Compound; Symmetry; Case; Theory; Remark; Highest zone-center phonon [cm-1]
Fr2WOCl5; I4mm, #107; +3% biaxial strain parallel to (001), zero out-of-plane strain; r²SCAN; without LO-TO splitting; 975
magnesium yttrium selenide MgY2Se4; R-3m, #166; -; r²SCAN+D3(BJ); without LO-TO splitting; 275
V6CO2; P-31m; -; PBEsol; without LO-TO splitting; 758
molybdenum copper carbide Mo2CuC; P63/mmc, #194; -; SevenNet-l3i5 (machine-learned potential); without LO-TO splitting; 635
intermetallic Ti3Au; P4/mmm, #123; -; BEEF-vdW; without LO-TO splitting; 278
Sr3Sc2O5S; P4/mmm, #123; +0.75% biaxial strain parallel to (001); PBEsol; without LO-TO splitting; 734
intermetallic TiCo2Al2; I4/mmm, #139; pressurized to 6 GPa; MACE-MPA-0 (machine-learned potential); "doubtful: it relaxed to a cell whose proportions differ from the given one's by over 8%; without LO-TO splitting"; 346
In3Al3NP5; P3m1, #156; pressurized to 4.5 GPa; GFN1-xTB (tight binding); without LO-TO splitting; 461
intermetallic Au2CuAg2Sn; R3m, #160; -; PET-MAD-S 1.6 (machine-learned potential); without LO-TO splitting; 172
intermetallic RhNiAl2; Fm-3m, #225; -; PET-OMAD-S (machine-learned potential); without LO-TO splitting; 330
Ge2Sn4Se5Te; P3m1, #156; -; MACE-MPA-0 (machine-learned potential); without LO-TO splitting; 175
TiCu3; Pmmn; -2% uniaxial strain along [010]; PET-OMAD-S (machine-learned potential); without LO-TO splitting; 268
Mg2Sn2P3As; C2, #5; +0.75% biaxial strain parallel to (001); PET-MAD-S 1.6 (machine-learned potential); without LO-TO splitting; 345
Ta3Nb3As3Sb2P; C2; at 4 GPa; PBEsol; without LO-TO splitting; 375
CdPb4S2Se3; Imm2, #44; -; PBEsol; without LO-TO splitting; 231
AgMgBi; C2/m; -; PET-OMat-S (machine-learned potential); without LO-TO splitting; 228
AlBN2; R3m, #160; pressurized to 1.5 GPa; r²SCAN; without LO-TO splitting; 1030
Li2GeI4; C2/m, #12; -; r²SCAN; without LO-TO splitting; 252
AuInAg2; P4/mmm; -; N12; without LO-TO splitting; 149
SrHSI; P63mc, #186; using the SrHSBr cell parameters; PET-OMat-S (machine-learned potential); without LO-TO splitting; 2617
Zr3S5Te; P3m1, #156; uniaxial [11-20] strain of +3%; r²SCAN+D3(BJ); without LO-TO splitting; 334
intermetallic IrAgCu2; Pmm2, #25; -; HSE06; without LO-TO splitting; 210
intermetallic RhPdZnAl; P4mm, #99; pressurized to 6 GPa; HSE06; without LO-TO splitting; 352
titanium palladium indium carbide Ti4PdInC2; P-6m2, #187; -; PBEsol; without LO-TO splitting; 642